At the r2SCAN+rVV10 level, monoclinic NaCaSnBrCl4 (P21/c) shows an average volume per atom of 25.1 Å³ per atom.

At the AMSET without the carriers' screening of phonons (r2SCAN's bands fitted to HSE06's, with spin-orbit coupling) level, LiBiSe2 (R-3m) (temperature: 300, bands: hse06, carriers: holes, doping: 19) shows a p-type carrier mobility at 300 K computed with AMSET of 18 cm²/Vs, a hole mobility μh at 300 K along the second-highest-mobility axis (AMSET) of 12 cm²/Vs, a polar optical phonon (POP) fraction of intrinsic hole scattering at 300 K of 98 %, an inverse hole lifetime due to polar phonons in the impurity-free crystal at 300 K of 127.3 per ps, a hole mobility at p = 10¹⁹ cm⁻³ and 300 K (AMSET) of 16 cm²/Vs and a p-type conductivity at p = 10¹⁹ cm⁻³ and 300 K (AMSET) of 26 S/cm.

At the DFT (r2SCAN) level, a trigonal Ti4SiN3(10-12) slab (P-3m1) shows an E_vac − EF of 3.29 eV.

According to DFT (r2SCAN), the (010) surface of RuIr2ZnGa2Ge2 (Pnn2) (remark: perhaps lowered by a distortion) has a surface energy σ of 1.83 J/m2.